Simulation summary

Crystal & Space group & Case & Theory & Remark & Result \\
\hline
La6RhCo & R-3 & Ru substituting for Rh, 1 in 4 & hybrid DFT (HSE06) & - & substitution energy E$_{sub}$ 0.84 eV \\
La$_{8}$AgSn$_{2}$(100) & C2/m, monoclinic & film thickness 9.4 Å & hybrid DFT (HSE06) & - & near-Fermi-level density of states (DOS, window half-width ≈ 0.2 eV) 0.584 states/eV per atom \\
In$_{4}$GaAs$_{4}$Sb(010) & Imm2, orthorhombic & film thickness 8.6 Å & DFT (PBEsol) & - & electron affinity (EA) 4.06 eV \\
Ba₂CaCdTi₂Se₈ & Pm & - & DFT (r2SCAN) & doubtful: the cell and its end members may not have kept one structure & mixing enthalpy with respect to P21/m BaCdTiSe$_{4}$ and P21/m BaCaTiSe$_{4}$ 18.78 meV atom⁻¹ \\
IrPt$_{2}$S$_{6}$ & C2/m, monoclinic & neutral Pt vacancy, vs. pure elements, 27 atoms/cell & DFT-LDA & doubtful: it includes the strain energy of another functional's geometry & formation enthalpy 3.11 eV \\
RuIr$_{6}$Ga & P4/mmm, tetragonal & Zn-for-Ga substitution, on 1 of 4 sublattice sites & DFT (r2SCAN) & - & unit-cell edge length a 3.831 angstrom; c-axis length 7.683 angstrom; average of the 12 shortest interatomic distances from the doping site 2.733 angstrom; per-atom volume change ΔV/V$_{0}$ -0.106 % \\
CrMoAs$_{2}$(010) & Pmc2$_{1}$, orthorhombic & film thickness 12.5 Å & hybrid DFT (HSE06) & doubtful: it includes the strain energy of another functional's geometry & specific surface energy 2.40 J/m2 \\
SbTeBr & P3m1, trigonal & sheet, 1 monolayer & r²SCAN+D3(BJ) & doubtful & electron affinity (EA) 4.84 eV \\
Zr$_{2}$Zn$_{3}$ & Fdd2, orthorhombic & - & r²SCAN+rVV10 & - & computed E$_{g}$ 0.00 eV \\
GaAl7N8 & Amm2 & neutral Ga-on-Al antisite (site 5 of 5), 64-atom cell & HSE12s & - & computed largest eigenvalue gap in the neighborhood of the Fermi level 4.451 eV; computed energy separation between the highest filled and lowest empty states 4.451 eV \\
Ir$_{3}$PtCu$_{4}$ & C2/m, monoclinic & - & TPSS & doubtful: it includes the strain energy of another functional's geometry & enthalpy of formation 0.16 eV atom⁻¹ \\
Ti$_{4}$C$_{3}$O & R$\bar{3}$m, rhombohedral & - & hybrid DFT (HSE06) & - & near-Fermi-level density of states (DOS, window half-width ≈ 0.2 eV) 0.313 states/eV per atom \\
La$_{3}$IrPt$_{2}$ & C2/m, monoclinic & Fe-for-Pt substitution (site 1 of 2), on 1 of 12 sublattice sites & DFT (PBEsol) & - & near-Fermi-level density of states (DOS, window half-width ≈ 0.4 eV) 0.631 states/eV per atom; spin polarisation of the electronic states near the Fermi level -7.99 %; total spin magnetic moment of the cell 1.095 μB; largest single-site spin moment (m$_{max}$) 1.818 μB \\
Zr$_{2}$N$_{2}$O(010) & C2/m, monoclinic & film thickness 8.5 Å & DFT (PBEsol) & - & valence band maximum below the vacuum level 4.59 eV \\
Cd3Hg2SeTe4 & R3m & (11-20) surface, 9.1 Å film & BEEF-vdW & - & valence band maximum below the vacuum level 5.43 eV \\
Ti$_{4}$TaAl$_{5}$ & P2/m, monoclinic & neutral antisite Ta on the Ti sublattice (next to 8 Al and 4 Ti), 30-atom supercell & DFT-LDA & - & near-Fermi-level density of states (DOS, window half-width ≈ 0.4 eV) 0.769 states/eV per atom \\